According to r²SCAN with HSE06 band edges, a Co/BeTe(110) Schottky junction (remark: this method failed a lab check: a barrier's change between two contacts on one III–V crystal; this method failed a lab check: a barrier's change between two nitrides or other such compounds on Si or Ge) has an n-type Schottky barrier height of 1.61 eV and a p-type Schottky barrier height of 0.797 eV.
At the r²SCAN+rVV10 level, hexagonal AlN(112̄0) on trigonal Si₃N₄(101̄0) shows a work per unit area to separate the interface into two free surfaces of 2.51 J m⁻², a smallest cross-interface atomic separation of 1.52 Å and an interface dipole (ID) of -2.14 eV.
According to r²SCAN+rVV10, F-43m CuI(110) on Pnma GeS(001) has a work per unit area to separate the interface into two free surfaces of 0.241 J m⁻², a smallest cross-interface atomic separation of 2.34 Å and an interface dipole (ID) of 0.0678 eV.
According to r²SCAN+rVV10 with HSE06 band edges, the cubic RbCl(100)/cubic SiC₂N₄(100) heterojunction has a valence-band offset (RbCl minus SiC₂N₄) of -0.926 eV and a conduction-band offset (RbCl minus SiC₂N₄) of -0.197 eV.
According to r²SCAN+rVV10, fcc Cu(100) on Pu2C3-type Y₂C₃(100) has a work per unit area to separate the interface into two free surfaces of 1.98 J m⁻², a smallest cross-interface atomic separation of 1.98 Å and a ΔΦ (Cu relative to Y₂C₃) of 1.70 eV.
At the r²SCAN+rVV10 level, Fm-3m CaS(100) on P-4m2 AlGaAs2(001) [zincblende (100)] shows a work per unit area to separate the interface into two free surfaces of 0.775 J m⁻², a smallest cross-interface atomic separation of 2.50 Å and an interface dipole (ID) of -1.48 eV.
According to r2SCAN, the amorphous Al₂O₃–La interface (remark: a learned potential made the glass; this method failed a lab check: effective work function on HfO₂) has an effective work function (EWF) of 3.47 eV.
At the r²SCAN+rVV10 with HSE06 band edges level, the cubic RbCl(110)/cubic CdTe(110) heterojunction, fit 2 shows a valence-band offset (RbCl minus CdTe) of -3.13 eV and a conduction-band offset (RbCl minus CdTe) of 1.87 eV.